DFT results

Cu2Te in Fm-3m; the RPA on formation and cohesion (on r²SCAN's orbitals); formation energy by the RPA: -0.02 eV per atom; cohesive energy by the RPA: 2.93 eV per atom [experimental value: Cu2Te (phase not stated): formation enthalpy = -10 kcal/mol, or -0.145 eV/atom (298 K), cohesive energy = 3.18 eV per atom (heats of formation)]
SrCa(O$_{2}$)$_{2}$ in P4/mmm, no. 123; the RPA on formation and cohesion (on r²SCAN's orbitals); formation energy by the RPA: -2.12 eV per atom; cohesive energy by the RPA: 4.27 eV per atom
MgB4 in Pnma; the RPA on formation and cohesion (on r²SCAN's orbitals); formation energy by the RPA: -0.16 eV per atom; cohesive energy by the RPA: 4.91 eV per atom [experimental value: formation enthalpy = -25.1 kcal/mol (298 K, high-temperature equilibrium)]
Mg$_{2}$VO$_{3}$ in Immm, no. 71; the RPA on formation and cohesion (on r²SCAN's orbitals) (remark: from bcc V and O2 molecules); formation energy by the RPA: -2.693 eV per atom
ScCu$_{4}$In in F$\bar{4}$3m, no. 216; the RPA on formation and cohesion (on r²SCAN's orbitals) (remark: from fcc In); formation energy by the RPA: -0.305 eV per atom
BiSb$_{3}$S$_{6}$ in P2$_{1}$/m, no. 11; the RPA on formation and cohesion (on r²SCAN's orbitals); formation energy by the RPA: -0.335 eV per atom; cohesive energy by the RPA: 3.05 eV per atom
Y2Ir2Si in Immm; the RPA on formation and cohesion (on r²SCAN's orbitals); formation energy by the RPA: -0.96 eV per atom; cohesive energy by the RPA: 6.46 eV per atom
ZrTiW4 in F-43m; the RPA on formation and cohesion (on r²SCAN's orbitals) (remark: from hcp Zr and hcp Ti); formation energy by the RPA: 0.00 eV per atom
2H-SnS$_{2}$; the RPA on formation and cohesion (on r²SCAN's orbitals) (remark: from white Sn); formation energy by the RPA: -0.55 eV per atom [experimental value: formation enthalpy = -167 kJ/mol (298 K)]
VFeCoGe in F$\bar{4}$3m, no. 216; the RPA on formation and cohesion (on r²SCAN's orbitals) (remark: from ferromagnetic hcp Co); formation energy by the RPA: -0.174 eV per atom
wurtzite SiC; the RPA on formation and cohesion (on r²SCAN's orbitals); formation energy by the RPA: -0.35 eV per atom; cohesive energy by the RPA: 6.13 eV per atom [experimental value: SiC (phase not stated): formation enthalpy = -15 kcal/mol (298 K), cohesive energy = 6.15 eV per atom]
Zr$_{3}$S$_{4}$ in Cmmm, no. 65; the RPA on formation and cohesion (on r²SCAN's orbitals) (remark: from hcp Zr); formation energy by the RPA: -1.76 eV per atom
antiperovskite La3AlN in Pm-3m; the RPA on formation and cohesion (on r²SCAN's orbitals); formation energy by the RPA: -0.767 eV per atom
ZrFeCo in Imma, no. 74; the RPA on formation and cohesion (on r²SCAN's orbitals) (remark: from hcp Zr and ferromagnetic hcp Co); formation energy by the RPA: -0.244 eV per atom
CaY6Si2S14 in P3; the RPA on formation and cohesion (on r²SCAN's orbitals); formation energy by the RPA: -1.98 eV per atom; cohesive energy by the RPA: 5.22 eV per atom
Cd$_{2}$TiO$_{4}$ in Fd$\bar{3}$m, no. 227; the RPA on formation and cohesion (on r²SCAN's orbitals) (remark: from hcp Ti); formation energy by the RPA: -2.06 eV per atom
cubic BAs; the RPA on formation and cohesion (on r²SCAN's orbitals) (remark: from grey As); formation energy by the RPA: -0.16 eV per atom
K$_{2}$SrF$_{4}$ in I$\bar{4}$2d, no. 122; the RPA on formation and cohesion (on r²SCAN's orbitals); formation energy by the RPA: -3.43 eV per atom
AuCu3-type ScIn$_{3}$ in Pm$\bar{3}$m, no. 221; the RPA on formation and cohesion (on r²SCAN's orbitals) (remark: from fcc In); formation energy by the RPA: -0.33 eV per atom
alpha-Al2O3 in R-3c; the RPA on formation and cohesion (on r²SCAN's orbitals); formation energy by the RPA: -3.41 eV per atom; cohesive energy by the RPA: 6.17 eV per atom [experimental value: formation enthalpy = -1669.8 kJ/mol, or -3.4613 eV/atom (α, 298 K), cohesive energy = 6.38 eV per atom (rhombohedral, atomization enthalpy at 298 K, thermochemical cycle)]
Co2NbGa in Fm-3m; the RPA on formation and cohesion (on r²SCAN's orbitals) (remark: from ferromagnetic hcp Co); formation energy by the RPA: -0.288 eV per atom
Ba$_{2}$CaP$_{2}$ in Ibam, no. 72; the RPA on formation and cohesion (on r²SCAN's orbitals); formation energy by the RPA: -1.22 eV per atom; cohesive energy by the RPA: 3.59 eV per atom
Zr$_{2}$Se$_{3}$ in C2/m, no. 12; the RPA on formation and cohesion (on r²SCAN's orbitals) (remark: from hcp Zr); formation energy by the RPA: -1.53 eV per atom
SrHfP$_{2}$ in R$\bar{3}$m, no. 166; the RPA on formation and cohesion (on r²SCAN's orbitals); formation energy by the RPA: -1.32 eV per atom; cohesive energy by the RPA: 4.96 eV per atom